First-principles data

Ca₂Pd₄As₃Sb (space group P4̄m2), fixed Ba₂Pd₄As₃Sb cell by r2SCAN meta-GGA → density of states within about 0.2 eV of the Fermi level 0.489 states/eV per atom
La6Co2Ni (space group P-31m) by HSE06 hybrid DFT → density of states within about 0.2 eV of the Fermi level 0.680 states/eV per atom